An O atom (bonded to 2 Ga and 1 Zn at 1.81 to 1.98 Å) in a-InGaZnO (In:Ga:Zn = 1:3:6) (defect-free, quenched sample 8) was studied in DFT (r2SCAN) (remark: such values missed their lab check; a learned potential made the glass), where its ¹⁷O quadrupolar coupling constant C_Q equals 4.93 MHz and its EFG asymmetry parameter η equals 0.61.
A titanium-for-hafnium substitution neighboring a nitrogen-for-oxygen substitution in zircon-type HfSiO$_4$ (charge 0, spin 1/2, about Cs symmetry, nucleus: O with 1 Si at 1.64 Å, 1 Ti at 2.02 Å and 1 Hf at 2.30 Å, 2.91 Å from the atom with the most spin, mean of 2 alike) was studied in hybrid DFT (HSE06), where its spin-up minus spin-down p occupation in the atom's PAW sphere equals 0.012 electrons.